Calculated properties

Task: estimate the DFT-PBEsol result for Ta3TiC2Pb2 in P3m1 (on the lattice of Ta3TiC2Ge2).
Answer: stiffness matrix element C33 496.6 GPa, stiffness matrix element C44 202.7 GPa, Poisson's ratio (Hill) 0.308, longitudinal wave speed cL in a polycrystal 5.686 km/s, polycrystalline transverse sound velocity 2.993 km/s and elastic Debye temperature θD 416.5 K

Task: estimate the DFT-PBEsol result for InHBr2 in I4/mcm, No. 140.
Answer: stiffness matrix element C33 14.37 GPa, stiffness matrix element C44 6.71 GPa, Poisson's ratio (Hill) 0.333, longitudinal wave speed cL in a polycrystal 2.404 km/s, polycrystalline transverse sound velocity 1.202 km/s and elastic Debye temperature θD 135.8 K

Task: estimate the DFT-HSE06 result for MgP2O6 in P-31m, No. 162.
Answer: stiffness matrix element C33 249.8 GPa, stiffness matrix element C44 73.38 GPa, Poisson's ratio (Hill) 0.233, longitudinal wave speed cL in a polycrystal 9.537 km/s, polycrystalline transverse sound velocity 5.627 km/s and elastic Debye temperature θD 906.5 K

Task: estimate the DFT-r2SCAN result for Cu2TiN2 (copper titanium nitride) in P-3m1, No. 164.
Answer: stiffness matrix element C33 233.6 GPa, stiffness matrix element C44 78.88 GPa, Poisson's ratio (Hill) 0.290, longitudinal wave speed cL in a polycrystal 6.891 km/s, polycrystalline transverse sound velocity 3.747 km/s and elastic Debye temperature θD 575.5 K

Task: estimate the DFT-PBEsol result for the Sr-Rh-Ag compound Sr4RhAg3 in R-3m, No. 166.
Answer: stiffness matrix element C33 66.74 GPa, stiffness matrix element C44 16.82 GPa, Poisson's ratio (Hill) 0.305, longitudinal wave speed cL in a polycrystal 3.170 km/s, polycrystalline transverse sound velocity 1.680 km/s and elastic Debye temperature θD 187.2 K

Task: estimate the DFT-r2SCAN result for Ga4SbAs3 in P63mc, No. 186.
Answer: stiffness matrix element C33 153.6 GPa, stiffness matrix element C44 35.11 GPa, Poisson's ratio (Hill) 0.236, HV (empirical estimate) 6.463 GPa, longitudinal wave speed cL in a polycrystal 4.807 km/s and polycrystalline transverse sound velocity 2.826 km/s

Q: What does DFT-PBEsol give for Pt6AgAuZn4 in I4/mmm?
A: The stiffness matrix element C33 is 228.2 GPa, the stiffness matrix element C44 is 81.94 GPa, the Poisson's ratio (Hill) is 0.364, the longitudinal wave speed cL in a polycrystal is 4.160 km/s, the polycrystalline transverse sound velocity is 1.923 km/s and the elastic Debye temperature θD is 264.0 K.

Task: estimate the DFT-PBEsol result for Ba2PtIrSb2 in P-6m2.
Answer: stiffness matrix element C33 73.44 GPa, stiffness matrix element C44 22.39 GPa, Poisson's ratio (Hill) 0.354, longitudinal wave speed cL in a polycrystal 3.339 km/s, polycrystalline transverse sound velocity 1.589 km/s and elastic Debye temperature θD 174.1 K

Q: What does DFT-r2SCAN give for the Ba-Ni-Cu compound Ba6NiCu in P-31c, No. 163?
A: The stiffness matrix element C33 is 26.69 GPa, the stiffness matrix element C44 is 5.81 GPa, the Poisson's ratio (Hill) is 0.255, the longitudinal wave speed cL in a polycrystal is 2.304 km/s, the polycrystalline transverse sound velocity is 1.322 km/s and the elastic Debye temperature θD is 118.5 K.

Task: estimate the DFT-PBEsol result for the Mg-Y-Tl compound Mg2Y3Tl in P-3m1, No. 164.
Answer: stiffness matrix element C33 115.8 GPa, stiffness matrix element C44 24.45 GPa, Poisson's ratio (Hill) 0.269, longitudinal wave speed cL in a polycrystal 4.025 km/s, polycrystalline transverse sound velocity 2.262 km/s and elastic Debye temperature θD 252.4 K

Q: What does DFT-PBEsol give for the Y-Au-Pb compound YAuPb in P63/mmc, No. 194?
A: The stiffness matrix element C33 is 78.23 GPa, the stiffness matrix element C44 is 33.87 GPa, the Poisson's ratio (Hill) is 0.337, the longitudinal wave speed cL in a polycrystal is 3.179 km/s, the polycrystalline transverse sound velocity is 1.575 km/s and the elastic Debye temperature θD is 183.8 K.

Q: What does DFT-r2SCAN give for Ca2AsH in P4/nmm, No. 129 (on the lattice of Ca2SbH)?
A: The stiffness matrix element C33 is 70.63 GPa, the stiffness matrix element C44 is 19.95 GPa and the Poisson's ratio (Hill) is 0.283.

Task: estimate the DFT-r2SCAN result for TiPdGe in P-6m2.
Answer: stiffness matrix element C33 221.8 GPa, stiffness matrix element C44 57.07 GPa, Poisson's ratio (Hill) 0.328, longitudinal wave speed cL in a polycrystal 5.450 km/s, polycrystalline transverse sound velocity 2.757 km/s and elastic Debye temperature θD 370.3 K

Q: What does r²SCAN+D3(BJ) give for the Sr-Pd-Cu-Zn compound Sr4PdCuZn2 in P-6m2, No. 187 (on the lattice of Ba4PdCuZn2)?
A: The stiffness matrix element C33 is 10.50 GPa, the stiffness matrix element C44 is 2.28 GPa, the Poisson's ratio (Hill) is 0.266, the longitudinal wave speed cL in a polycrystal is 2.168 km/s, the polycrystalline transverse sound velocity is 1.224 km/s and the elastic Debye temperature θD is 121.7 K.

Task: estimate the DFT-r2SCAN result for Sc4InGaN2 (scandium indium gallium nitride) in P-6m2, No. 187.
Answer: stiffness matrix element C33 221.5 GPa, stiffness matrix element C44 74.19 GPa, Poisson's ratio (Hill) 0.216, longitudinal wave speed cL in a polycrystal 6.636 km/s, polycrystalline transverse sound velocity 3.995 km/s and elastic Debye temperature θD 517.3 K

Task: estimate the DFT-HSE06 result for KYbS2 in P63/mmc.
Answer: stiffness matrix element C33 86.31 GPa, stiffness matrix element C44 25.89 GPa, Poisson's ratio (Hill) 0.235, longitudinal wave speed cL in a polycrystal 4.402 km/s, polycrystalline transverse sound velocity 2.590 km/s and elastic Debye temperature θD 292.8 K

Task: estimate the DFT-PBEsol result for TaMoN (tantalum molybdenum nitride) in P4/nmm, No. 129.
Answer: stiffness matrix element C33 563.7 GPa, stiffness matrix element C44 148.5 GPa, Poisson's ratio (Hill) 0.264, longitudinal wave speed cL in a polycrystal 6.586 km/s, polycrystalline transverse sound velocity 3.731 km/s and elastic Debye temperature θD 537.0 K

Task: estimate the HSEsol result for BaAl2Ga2O7 (barium aluminum gallium oxide) in P63/m, No. 176 (at 4.5 GPa).
Answer: stiffness matrix element C33 356.6 GPa, stiffness matrix element C44 82.24 GPa, Poisson's ratio (Hill) 0.301, longitudinal wave speed cL in a polycrystal 7.558 km/s, polycrystalline transverse sound velocity 4.032 km/s and elastic Debye temperature θD 591.7 K

Q: What does rev-vdW-DF2 give for Hf3TiSe8 in R-3m (on the lattice of Hf3TiS8)?
A: The stiffness matrix element C33 is 102.7 GPa, the stiffness matrix element C44 is 11.80 GPa and the Poisson's ratio (Hill) is 0.330.

Q: What does DFT-HSE06 give for the Mo-Rh-Cu compound Mo3Rh2Cu3 in R32, No. 155?
A: The stiffness matrix element C33 is 341.4 GPa, the stiffness matrix element C44 is 69.58 GPa, the Poisson's ratio (Hill) is 0.335, the longitudinal wave speed cL in a polycrystal is 5.638 km/s, the polycrystalline transverse sound velocity is 2.811 km/s and the elastic Debye temperature θD is 391.4 K.

Q: What does DFT-PBEsol give for Sr2Cu2BiSb (strontium copper bismuth antimonide) in P-4m2, No. 115?
A: The stiffness matrix element C33 is 109.7 GPa, the stiffness matrix element C44 is 10.01 GPa, the Poisson's ratio (Hill) is 0.327, the longitudinal wave speed cL in a polycrystal is 3.340 km/s, the polycrystalline transverse sound velocity is 1.692 km/s and the elastic Debye temperature θD is 191.7 K.

Q: What does DFT-r2SCAN give for HfMn2P2 in I4/mmm?
A: The stiffness matrix element C33 is 358.1 GPa, the stiffness matrix element C44 is 118.8 GPa, the Poisson's ratio (Hill) is 0.285, the longitudinal wave speed cL in a polycrystal is 6.374 km/s, the polycrystalline transverse sound velocity is 3.493 km/s and the elastic Debye temperature θD is 494.5 K.

Q: What does DFT-r2SCAN give for ZrCr2AlC2 (zirconium chromium aluminum carbide) in P63/mmc, No. 194 (on the lattice of TiCr2AlC2)?
A: The stiffness matrix element C33 is 356.8 GPa, the stiffness matrix element C44 is 175.3 GPa, the Poisson's ratio (Hill) is 0.245, the longitudinal wave speed cL in a polycrystal is 8.287 km/s, the polycrystalline transverse sound velocity is 4.814 km/s and the elastic Debye temperature θD is 709.2 K.

Q: What does r²SCAN+D3(BJ) give for HfTi2S6 (hafnium titanium sulfide) in P-31m, No. 162?
A: The stiffness matrix element C33 is 43.99 GPa, the stiffness matrix element C44 is 13.03 GPa and the Poisson's ratio (Hill) is 0.213.

Q: What does DFT-PBEsol give for YHfTaO6 (yttrium hafnium tantalum oxide) in P-31c, No. 163?
A: The stiffness matrix element C33 is 170.4 GPa, the stiffness matrix element C44 is 80.23 GPa, the Poisson's ratio (Hill) is 0.296, the longitudinal wave speed cL in a polycrystal is 5.818 km/s, the polycrystalline transverse sound velocity is 3.133 km/s and the elastic Debye temperature θD is 443.1 K.

Q: What does DFT-PBEsol give for CdHfN2 (cadmium hafnium nitride) in I41/amd, No. 141?
A: The stiffness matrix element C33 is 200.6 GPa, the stiffness matrix element C44 is 101.8 GPa, the Poisson's ratio (Hill) is 0.292, the longitudinal wave speed cL in a polycrystal is 5.448 km/s, the polycrystalline transverse sound velocity is 2.954 km/s and the elastic Debye temperature θD is 422.8 K.

Task: estimate the DFT-PBEsol result for LaRuFeSi2 (lanthanum ruthenium iron silicide) in I-4m2, No. 119.
Answer: stiffness matrix element C33 169.6 GPa, stiffness matrix element C44 79.02 GPa, Poisson's ratio (Hill) 0.262, longitudinal wave speed cL in a polycrystal 5.725 km/s, polycrystalline transverse sound velocity 3.253 km/s and elastic Debye temperature θD 422.1 K

Task: estimate the DFT-PBEsol result for CuGaCl4 (copper gallium chloride) in I-4, No. 82.
Answer: stiffness matrix element C33 22.00 GPa, stiffness matrix element C44 10.62 GPa, longitudinal wave speed cL in a polycrystal 2.360 km/s, polycrystalline transverse sound velocity 1.452 km/s and elastic Debye temperature θD 163.5 K

Q: What does DFT-r2SCAN give for the W-Co-Ni compound WCo2Ni in P4/mmm, No. 123?
A: The stiffness matrix element C33 is 428.7 GPa, the stiffness matrix element C44 is 182.6 GPa, the Poisson's ratio (Hill) is 0.287, the longitudinal wave speed cL in a polycrystal is 6.083 km/s, the polycrystalline transverse sound velocity is 3.325 km/s and the elastic Debye temperature θD is 490.5 K.

Q: What does DFT-PBEsol give for Sc3TiSn2N2 (scandium titanium tin nitride) in P3m1, No. 156?
A: The stiffness matrix element C33 is 248.4 GPa, the stiffness matrix element C44 is 82.46 GPa, the Poisson's ratio (Hill) is 0.227, the longitudinal wave speed cL in a polycrystal is 6.376 km/s, the polycrystalline transverse sound velocity is 3.791 km/s and the elastic Debye temperature θD is 497.7 K.

Task: estimate the DFT-PBEsol result for V5CoSi2 (vanadium cobalt silicide) in P-4m2, No. 115.
Answer: stiffness matrix element C33 462.0 GPa, stiffness matrix element C44 111.8 GPa, Poisson's ratio (Hill) 0.267, longitudinal wave speed cL in a polycrystal 7.745 km/s, polycrystalline transverse sound velocity 4.365 km/s and elastic Debye temperature θD 629.9 K

Q: What does DFT-PBEsol give for NbPd5Si (niobium palladium silicide) in P4/mmm, No. 123?
A: The stiffness matrix element C33 is 295.2 GPa, the stiffness matrix element C44 is 67.70 GPa, the Poisson's ratio (Hill) is 0.359, the longitudinal wave speed cL in a polycrystal is 5.308 km/s, the polycrystalline transverse sound velocity is 2.486 km/s and the elastic Debye temperature θD is 337.8 K.